| Crystal | Symmetry | Case | Method | Seebeck coefficient at 600 K (doping 1e+18 per cm³) [μV/K] | Seebeck coefficient at 600 K (doping 1e+19 per cm³) [μV/K] | Seebeck coefficient at 600 K (doping 1e+20 per cm³) [μV/K] | Seebeck coefficient at 600 K (doping 1e+21 per cm³) [μV/K] |
|---|---|---|---|---|---|---|---|
| pyrochlore La2Hf2O7 | Fd-3m | electrons | HSE06+SOC | -781 | -583 | -386 | -195 |